KLi6Sc (R-3m, rhombohedral) | PBEsol | density of states within about 0.2 eV of the Fermi level 0.949 states/eV per atom
BiTaSe4, 2D sheet | optB88-vdW | density of states within about 0.2 eV of the Fermi level 0.294 states/eV per atom
InBi (C2/m, monoclinic), cell parameters taken from InSb | PBEsol+D3(BJ) | density of states within about 0.2 eV of the Fermi level 0.493 states/eV per atom | mean Fermi velocity 11.98 10⁵ m/s
ScAg2Mg (Fm-3m, cubic), -2.4% isotropic strain within the (110) plane | PBEsol | density of states within about 0.2 eV of the Fermi level 0.649 states/eV per atom | mean Fermi velocity 5.196 10⁵ m/s | energy relative to the unstrained cell 11.61 meV/atom | mean in-plane stress, positive in tension -4.380 GPa
TaSrSe2 (P-6m2, hexagonal) | PBEsol | density of states within about 0.2 eV of the Fermi level 0.550 states/eV per atom | mean Fermi velocity 3.459 10⁵ m/s | Drude plasma energy (mean over directions) 2.851 eV | Drude plasma energy (in the basal plane) 3.451 eV | resistivity times mean free path, ρλ (mean over directions) 23.84 10⁻¹⁶ Ω m² | resistivity times mean free path, ρλ (in the basal plane) 16.37 10⁻¹⁶ Ω m²
CsLaTi2S6 (P-6m2) | PBE | density of states within about 0.2 eV of the Fermi level 0.271 states/eV per atom
TiCrN2 (P-3m1, trigonal), pressure: 15 GPa | PBE (remark: doubtful) | density of states within about 0.2 eV of the Fermi level 0.463 states/eV per atom | mean Fermi velocity 2.469 10⁵ m/s
FePtNi6 (P4/mmm, tetragonal) | PBEsol (remark: doubtful) | density of states within about 0.2 eV of the Fermi level 1.208 states/eV per atom
InAlSb2 (Cm, monoclinic), +0.5% isotropic strain within the (100) plane | PBE | density of states within about 0.2 eV of the Fermi level 0.442 states/eV per atom | energy relative to the unstrained cell 0.228 meV/atom | mean in-plane stress, positive in tension 0.445 GPa
MnCo2 (P-3m1, trigonal), pressure: 7.5 GPa | PW91 | density of states within about 0.2 eV of the Fermi level 1.431 states/eV per atom | mean Fermi velocity 3.058 10⁵ m/s
Zr2InC (P63/mmc, hexagonal), cell parameters taken from Ti2InC | PBEsol | density of states within about 0.2 eV of the Fermi level 0.360 states/eV per atom
SbTaAs2Cl2 (P-6m2, hexagonal) | rev-vdW-DF2 | density of states within about 0.2 eV of the Fermi level 0.518 states/eV per atom